Within PBEsol on HSE06 geometries, a native N interstitial paired with a B-on-Ga substitution in wurtzite gallium nitride (space group P6$_3$mc, No. 186) (charge 0, spin 1/2, about Cs symmetry, nucleus: Ga with 4 N at 1.91 to 1.95 Å, 3.64 Å from the atom with the most spin, mean of 2 alike) is found to have a quadrupole coupling eQVzz/h of ⁶⁹Ga of -10.2 MHz and a net spin on the atom (in its Voronoi cell) of 0.002 electrons.